Formula  Space group  Method  Result
LiAl2  Fm-3m  DFT (PBEsol)  bulk modulus 47 GPa
Ta2NbMo6  C2/m  r2SCAN meta-GGA  volume 16.3 Å³ per atom